OH-terminated α-cristobalite SiO₂(101) with 4.9 single Si-OH groups per nm², band of the bend of OH bonded to Hf and Si (one mode per cell) at the reacting site after the step O-H* + HfCp(NMe2)3 → O-Hf(NMe2)3* + CpH, 1.6 nm² cell
functional: rev-vdW-DF2
remark: such values missed their lab check in r2SCAN+rVV10; the product may have lower forms
harmonic frequency ω: 928 cm^-1